First-principles data

F/graphene (single adatom) was studied in r2SCAN+rVV10, where its shortest distance to an C atom at the transition state of the lowest-barrier hop equals 2.26 Å, its Δz from the clean surface's topmost atom, at the saddle point of the hop with the lowest activation energy equals 2.17 Å, its net Bader charge at the saddle point of the lowest-energy hopping path equals -0.61 e and its absolute value of the Hirshfeld-projected spin moment on the adatom, easiest-hop TS equals 0.25 μB.